Computed values

rev-vdW-DF2 predicts that CH<sub>2</sub>CNHCH(ads) → CH<sub>2</sub>CNHC(ads) + H(ads) on the Rh(111) surface (remark: this method missed its lab check) has an activation barrier from the adsorbed reactant of 0.77 eV.
RPBE//rev-vdW-DF2 gives the reaction Ta(NH)F4* → TaNF4* + H* on N-terminated ε-TaN(10-11) an activation barrier from the adsorbed reactant of 1.19 eV.
r2SCAN+rVV10//rev-vdW-DF2 gives the reaction Mo((CH3)3CN)2(NH2)* → Mo((CH3)3CN)2(NH)* + H* on Mo/N-terminated β-Mo2N(001) (remark: the same calculation in rev-vdW-DF2 missed its lab check; the program warned about an electronic state) an activation barrier from the adsorbed reactant of 1.22 eV.
rev-vdW-DF2 predicts that *CH<sub>2</sub> → *CH + *H on C54-TiSi<sub>2</sub>(111) (Si-terminated) (remark: this method missed its lab check) has an activation barrier from the adsorbed reactant of 0.64 eV.
RPBE//rev-vdW-DF2 gives Rh(PF<sub>3</sub>)<sub>2</sub>* dissociation into Rh(PF<sub>3</sub>)* and PF<sub>3</sub>* on the Al/Rh-terminated RhAl(110) surface (remark: an earlier saddle may be higher) an activation barrier from the adsorbed reactant of 0.83 eV.
RPBE//rev-vdW-DF2 gives the reaction Ni(dmap)2* → Ni(dmap)* + dmap* on Si-terminated NiSi2(111) (dmap: 1-dimethylamino-2-propoxide) an activation barrier from the adsorbed reactant of 0.76 eV and an energy of the transition state relative to the gas-phase reactant of 0.81 eV.
optB88-vdW//rev-vdW-DF2 predicts that the reaction MoH(Cp)* → MoH* + (Cp)* on Si-terminated hexagonal MoSi2(10-11) (remark: the same calculation in rev-vdW-DF2 missed its lab check; the saddle has no imaginary mode on a rigid slab) has an activation barrier from the adsorbed reactant of 2.52 eV.
rev-vdW-DF2 gives the reaction Ru(MeCp)* → Ru(cyclo[C(CH2)CHCHCHCH])* + H* on Ru(0001) (remark: this method missed its lab check) an activation barrier from the adsorbed reactant of 0.76 eV.
RPBE//rev-vdW-DF2 predicts that the elementary step BH<sub>3</sub>* → BH<sub>2</sub>* + H* on Br-covered Mo(110) with 6.2 preadsorbed Br atoms per nm² (lateral cell area: 1.12 nm²) has an activation barrier from the adsorbed reactant of 0.17 eV, a reverse activation barrier from the separately adsorbed products of 0.44 eV and an energy of the transition state less that on the clean surface, both relative to the gas of 0.60 eV.
optB88-vdW//rev-vdW-DF2 predicts that scission of SiH<sub>3</sub>F* into SiH<sub>2</sub>F* and H* on the (011) face of PtSi terminated by Si (axes b < a < c) (remark: the same calculation in rev-vdW-DF2 missed its lab check) has an activation barrier from the adsorbed reactant of 0.47 eV and an energy of the transition state relative to the gas-phase reactant of 0.16 eV.
RPBE//rev-vdW-DF2 predicts that H loss from SiHN(C(CH<sub>3</sub>)(NCH<sub>3</sub>))(CH<sub>3</sub>)* to give SiN(C(CH<sub>3</sub>)(NCH<sub>3</sub>))(CH<sub>3</sub>)* + H* on the Ni(111) facet has an activation barrier from the adsorbed reactant of 0.85 eV.
rev-vdW-DF2 gives the reaction COH* → CO* + H* on Al-terminated RuAl(100) (remark: this method missed its lab check) an activation barrier from the adsorbed reactant of 0.86 eV.
RPBE//rev-vdW-DF2 predicts that the reaction Co(tmeda)Cl2* → Co(CH3N(CH2)CH2CH2N(CH3)CH3)Cl2* + H* on Co/Si-terminated CoSi(100) (tmeda: tetramethylethylenediamine) (remark: the barrier may be far too high, as the path may not begin at the reactant's lowest pose) has an activation barrier from the adsorbed reactant of 1.11 eV and an energy of the transition state relative to the gas-phase reactant of -0.03 eV.
rev-vdW-DF2 predicts that the reaction SiHF2* → SiHF* + F* on Si-terminated TaSi2(10-12) (remark: this method missed its lab check; the surface itself rearranges) has an activation barrier from the adsorbed reactant of 0.25 eV.
optB88-vdW//rev-vdW-DF2 gives CH<sub>3</sub>N(C)CH<sub>2</sub>CH<sub>2</sub>NCH* dissociation into CH<sub>3</sub>N(C)CH<sub>2</sub>CH<sub>2</sub>N* and CH* on the Al/Ni-terminated NiAl(110) surface (remark: the same calculation in rev-vdW-DF2 missed its lab check) an activation barrier from the adsorbed reactant of 0.97 eV.
r2SCAN+rVV10//rev-vdW-DF2 gives dissociation of adsorbed AlH<sub>3</sub>F into AlH<sub>3</sub>* and F* on Al-terminated Al<sub>3</sub>Ta(110) (remark: the same calculation in rev-vdW-DF2 missed its lab check; only an estimate, as no saddle converged) an activation barrier from the adsorbed reactant of 0.27 eV.